wurtzite AlN (space group P63mc), interstitial C, charge +4, C3v symmetry; PBEsol at r²SCAN's lattice; ⟨d(C–N)⟩ over 3 N neighbors of the defect C: 1.387 Å
β-Si3N4 (space group P63/m), Al on Si's site next to C on Si's site, charge 0, C1 symmetry; RPBE at r²SCAN's lattice; ⟨d(C–N)⟩ over 3 N neighbors of the defect C: 1.390 Å